Calculated properties

Task: estimate the HISS result for the nitrogen-decorated oxygen vacancy close to the a-Al2O3/bixbyite-In2O3(001) interface (1.2 Å into the a-Al2O3 from interface 1) (remark: one site in one model; shallow levels aren't counted).
Answer: stable charge with the Fermi level at the VBM of bixbyite In2O3 3 e and stable charge with the Fermi level at the CBM of bixbyite In2O3 -1 e